Calculated properties

HSE06 ΔSCF on r²SCAN+rVV10 geometries run on Si(100)-(2×1), with one Cl on each dimer atom, I atom (bonded to Si of the surface) of reacted SiH2I2 (split into ClH2ISi (with Cl from the slab, with no bond to the surface) and I (on Si)), coverage 0.85 per nm² (remark: not checked against measurements; other products may be lower) finished: I 3d5/2 binding energy shift relative to I bonded to Si in gas-phase SiH₂I₂ = -1.62 eV
RPBE ΔSCF on r²SCAN+rVV10 geometries run on Ir(111)-(2×2)-O (θ = 1/4, fcc sites), I atom (in HfI3; bonded to Hf) of reacted HfI4 (split into HfI3 (on Ir and O) and I (on Ir)), coverage 0.98 × 10¹⁴ cm⁻² (remark: not checked against measurements; other products may be lower; a charge-transfer final state, so the main line may lie higher) finished: ΔBE(I 3d5/2) vs. I bonded to Hf in HfI₄(g) (adsorbate-free surface work function Φ added) = -1.86 eV
HSE06 ΔSCF on r²SCAN+rVV10 geometries run on (-111)-oriented monoclinic HfO₂ after surface hydroxylation (2.3 × 10¹⁴ terminal and 2.3 × 10¹⁴ bridging OH groups/cm²), I atom (in HfI3; bonded to Hf, and to Hf of the surface; accepting 2 H bonds from O; one of 2 alike) of the adsorbed product of the step O-H* + HfI4 → O-HfI3* + HI, coverage 0.76 × 10¹⁴ cm⁻² (remark: not checked against measurements; the product may have lower forms) finished: I 3d5/2 binding energy shift relative to I bonded to Hf in gas-phase HfI₄ = -2.23 eV
PBEsol ΔSCF on r²SCAN+rVV10 geometries run on clean RuAl(110), I atom (bonded to Ti, and to Ru of the surface) of intact adsorbed TiI4, coverage 1.00 × 10¹⁴ cm⁻² (remark: not checked against measurements; partly dissociated, with a bond stretched by over 18%; at best metastable, as a reacted form is lower) finished: core-level I 3d5/2 binding-energy shift (relative to I bonded to Ti in gaseous titanium tetraiodide, after adding the adsorbate-free surface's work function) = -1.79 eV